{"formula": "SnTiBa₂O₆", "sg": "Fm3̄m", "xc": "SevenNet-l3i5 (machine-learned potential)", "remark": "without LO-TO splitting", "highest zone-center phonon frequency [cm⁻¹]": 727}
{"formula": "Al₄TeSe₂S", "case": "sheet", "xc": "r²SCAN", "remark": "without LO-TO splitting", "highest zone-center phonon frequency [cm⁻¹]": 460}